[LDA] ordered Ga0.75Al0.25P0.25Sb0.75 (R3m), +1% biaxial (0001) strain at constant perpendicular cell length: density of states within about 0.2 eV of the Fermi level = 0.047 states/eV per atom
[PBEsol] Cu2Au2In3Sn (Pmm2): density of states within about 0.2 eV of the Fermi level = 0.312 states/eV per atom
[HSE06] Cu2SiSe4 (I-42m), (110) biaxial strain, ε = +2.4%: density of states within about 0.2 eV of the Fermi level = 0.624 states/eV per atom
[WC] Al4N3As (Cm): density of states within about 0.2 eV of the Fermi level = 0.052 states/eV per atom